Simulation summary

Formula	Symmetry	System	Theory	Result	expt.
SnGeBi4Se8	-	isolated sheet	DFT-r2SCAN	a 4.105 Å; b 7.111 Å; average nearest-neighbor distance 2.826 Å; vertical distance between the top and bottom atoms 10.96 Å; shortest Sn nearest-neighbour distance 2.781 Å; maximum first-shell bond length around tin 2.814 Å	-
Al2Ga3P5	Cm, No. 8	-2% uniaxial strain along [100]	DFT (LDA)	a 12.45 Å; b 3.840 Å; c-axis lattice parameter 9.367 Å; D_calc 3.536 g cm⁻³; average nearest-neighbor distance 2.324 Å; shortest P nearest-neighbour distance 2.317 Å	-
VHfSe4	P2/m, No. 10	at 4 GPa	PBE+D3(BJ)	a 5.721 Å; b 3.458 Å; c-axis lattice parameter 6.016 Å; D_calc 7.607 g cm⁻³; average nearest-neighbor distance 2.522 Å; ⟨d⟩ from the V site to its 6 NNs 2.504 Å	-
ZrPdSi2	Pmn21	-1% uniaxial strain along [001]	DFT-PBEsol	a 4.009 Å; b 5.861 Å; c-axis lattice parameter 5.220 Å; D_calc 6.872 g cm⁻³; average nearest-neighbor distance 2.559 Å; shortest Si nearest-neighbour distance 2.502 Å	-
Zn4SeTe3	R3m, No. 160	-1.5% uniaxial strain along [0001]	DFT-PBE	a 4.314 Å; c-axis lattice parameter 41.40 Å; D_calc 5.400 g cm⁻³; average nearest-neighbor distance 2.595 Å; shortest Zn nearest-neighbour distance 2.472 Å; maximum first-shell bond length around zinc 2.657 Å	-
Pd3Pt2Mn5	P2/m, No. 10	+1.2% biaxial strain in the (010) plane	DFT-PBE	a 6.955 Å; b 2.944 Å; c-axis lattice parameter 7.545 Å; D_calc 10.64 g cm⁻³; average nearest-neighbor distance 2.717 Å; shortest Pt nearest-neighbour distance 2.710 Å	-
gamma AlTi	-	-	DFT-PBEsol	a 2.797 Å; c-axis lattice parameter 4.031 Å; D_calc 3.942 g cm⁻³; average nearest-neighbor distance 2.797 Å	AlTi (tetragonal P4/mmm): a = 2.826, c = 4.074 Å (phase in multiphase Dy-doped Ti-Al alloy, XRD Rietveld refinement); AlTi (γ, P4/mmm): density 3.83 g/cm³
PbCuGd	P6_3/mmc, No. 194	-	DFT-PBE	a 4.643 Å; c-axis lattice parameter 7.571 Å; D_calc 10.06 g cm⁻³; average nearest-neighbor distance 2.881 Å	-
Al3Ga2	Immm, No. 71	-	DFT-PBEsol	a 2.891 Å; b 4.116 Å; c-axis lattice parameter 13.95 Å; D_calc 4.409 g cm⁻³; average nearest-neighbor distance 2.778 Å	-
YNbCoAu	Amm2	-0.75% uniaxial strain along [001]	DFT-r2SCAN	a 4.015 Å; b 3.372 Å; c-axis lattice parameter 11.07 Å; D_calc 9.697 g cm⁻³; average nearest-neighbor distance 2.655 Å; shortest Y nearest-neighbour distance 2.621 Å	-
InY2N3	Immm, No. 71	-	DFT-PBEsol	a 3.403 Å; b 4.830 Å; c-axis lattice parameter 10.04 Å; D_calc 6.734 g cm⁻³; average nearest-neighbor distance 2.384 Å	-
Ag4FCl3	P4/mmm, No. 123	-1% biaxial strain in the (110) plane	DFT-PBEsol	a 3.805 Å; c-axis lattice parameter 10.33 Å; D_calc 6.183 g cm⁻³; average nearest-neighbor distance 2.474 Å; shortest F nearest-neighbour distance 2.358 Å; maximum first-shell bond length around fluorine 2.358 Å	-